Simulation summary

* Hg3Te4Tl2 [C2/c]: r²SCAN+rVV10 formation energy per atom -0.24 eV per atom
* Cs3PdIn2As3 [P-62m]: r²SCAN+rVV10 formation energy per atom -0.51 eV per atom
* CrNiO5Si [C2/c]: r²SCAN+U formation energy per atom -2.12 eV per atom
* Ac2CoO6Re [P21/c]: r²SCAN formation energy per atom -2.60 eV per atom